LAK on r2SCAN geometries predicts that a Zn atom (bonded to 4 O at 1.92 to 1.95 Å) in amorphous Ga-Zn oxide (Ga:Zn = 5:1) (defect-free, quenched sample 8) (remark: such values missed their lab check; a learned potential made the glass) has a C_Q(⁶⁷Zn) of 13.3 MHz.
HSE06 on r2SCAN geometries predicts that a Zn atom (bonded to 5 O; 3.92 Å from the defect) at an O vacancy (charge +2; the missing O was bonded to 2 In and 2 Zn; nearest metals In at 1.8 Å, Zn at 2.0 Å, Zn at 2.3 Å, In at 3.0 Å and Ga at 3.3 Å) in amorphous In-Ga-Zn oxide (In:Ga:Zn = 2:3:1) (remark: such values missed their lab check; a learned potential made the glass) has a C_Q(⁶⁷Zn) of 20.6 MHz.
LAK on r2SCAN geometries predicts that a Zn atom (bonded to 4 O; 2.39 Å from the defect) at two interstitial H from a split H2 (charge 0; as one H on metal and a hydroxyl; the metals nearest to either H are Zn at 1.6 Å, Zn at 2.4 Å, Zn at 2.5 Å, In at 2.6 Å and In at 2.7 Å) in amorphous oxide of In and Zn in the atomic ratio 1:5 (remark: such values missed their lab check; a learned potential made the glass; includes a lasting rearrangement of the glass) has a C_Q(⁶⁷Zn) of 17.6 MHz.
LAK on r2SCAN geometries predicts that a Zn atom (bonded to 4 O; 3.84 Å from the defect) at interstitial H (charge +1; as a hydroxyl; nearest metals In at 2.6 Å, In at 2.7 Å, In at 2.7 Å, In at 2.8 Å and In at 2.9 Å) in amorphous oxide of In and Zn in the atomic ratio 1:1 (remark: such values missed their lab check; a learned potential made the glass) has a C_Q(⁶⁷Zn) of 10.1 MHz.